Q: What does ωB97M-V//r2SCAN+rVV10 give for MoCl₅ adsorbed on α-cristobalite SiO₂(101) with a mixed termination of 2.4 trimethylsiloxy and 2.4 OH nm⁻² (coverage 0.61 per nm², intact) (remark: not checked against measurements; distant slab atoms move, so it may depend on the cell's size; one of several forms of this termination)?
A: The E_ads (negative for stable adsorption) is -0.94 eV.

Task: estimate the HSE06-D3//r2SCAN+rVV10 result for clean p(2×2) Si(100) with tilted (buckled) surface dimers and adsorbed HCHO (coverage 0.85 per nm², intact) (remark: the same calculation in r2SCAN+rVV10 missed its lab check).
Answer: E_ads (negative for stable adsorption) -2.58 eV

Task: estimate the HSE06-D3//r2SCAN+rVV10 result for Si₂Cl₆ on a-Al₂O₃ with 7.2 F per nm² (coverage 0.90 per nm², intact) (remark: not checked against measurements; one small patch, and a learned potential made the glass; the surface is metastable, as it has a lower form).
Answer: E_ads (negative for stable adsorption) -0.98 eV

Task: estimate the RPBE-D3//r2SCAN+rVV10 result for RuCp2 adsorbed on hydroxylated monoclinic HfO2(-111), with 2.3 terminal OH, 2.3 bridging OH and 2.3 H2O per nm² (coverage 0.76 per nm², intact) (remark: not checked against measurements).
Answer: E_ads (negative for stable adsorption) -0.78 eV